Simulation summary

At the r2SCAN meta-GGA level, HfPtGa<sub>2</sub> (Cmcm) shows a formation energy per atom of -0.77 eV/atom.

According to r2SCAN meta-GGA, BaSrPd2In2 (P-3m1) has a ρ × λ (worst axis) of 37.7 ×10⁻¹⁶ Ω m².

According to r2SCAN meta-GGA, NbNiRh (Amm2) (remark: metallic, and in good metals electrons carry most of the heat) has a K/G of 3.61, a longitudinal speed of sound of 5.60 km/s, a transverse elastic wave velocity v<sub>t</sub> of 2.52 km/s, an average sound speed v<sub>avg</sub> of 2.84 km/s, a Θ<sub>D</sub> of 350 K and an amorphous limit of the lattice thermal conductivity of 1.0 W m⁻¹ K⁻¹.

According to r2SCAN+rVV10, Rb2Mg2InCl7 (I4/mmm) has a zz component of the Rb electric-field-gradient tensor in its principal axis system of -1.10 ×10²¹ V/m², a quadrupole asymmetry parameter for rubidium of 0.00, a magnitude of the Rb quadrupole coupling constant of 3.55 MHz, a highest Rb NQR frequency of 1.78 MHz, a zz component of the Mg electric-field-gradient tensor in its principal axis system of -0.27 ×10²¹ V/m² and a quadrupole asymmetry parameter for magnesium of 0.00.

According to r2SCAN meta-GGA, Zr5Sn2Ge2 (Cmce) has a formation energy per atom of -0.74 eV/atom.

At the r2SCAN+rVV10 level, C<sub>5</sub>H<sub>13</sub>KN<sub>2</sub>O<sub>9</sub>P<sub>2</sub> (P-1) shows an average atomic basin volume of potassium from Bader analysis of 19.2 Å³, an average atomic basin volume of carbon from Bader analysis of 9.2 Å³, an average atomic basin volume of phosphorus from Bader analysis of 3.5 Å³, an average atomic basin volume of oxygen from Bader analysis of 17.5 Å³, an average atomic basin volume of nitrogen from Bader analysis of 11.8 Å³ and an average atomic basin volume of hydrogen from Bader analysis of 3.3 Å³.

According to r2SCAN meta-GGA, CaPdAlGe<sub>2</sub> (I-4m2) has a first-neighbor distance r(Ge–Ge) of 2.47 angstrom, a first-neighbor distance r(Al–Ge) of 2.55 angstrom, a first-neighbor distance r(Pd–Ge) of 2.55 angstrom and a first-neighbor distance r(Ca–Ge) of 3.18 angstrom.

At the r2SCAN meta-GGA level, SmBS<sub>3</sub> (Pna2<sub>1</sub>) shows an electron density-of-states effective mass of 7.2 m0, a N<sub>c</sub> at 300 K of 4.8e+20 cm⁻³, an energy of the next conduction band above the lowest one of 0.00 eV, a hole eff. mass of 2.3 m0, a hole density-of-states effective mass of 5.1 m0 and an effective density of states in the valence band at 300 K of 2.9e+20 cm⁻³.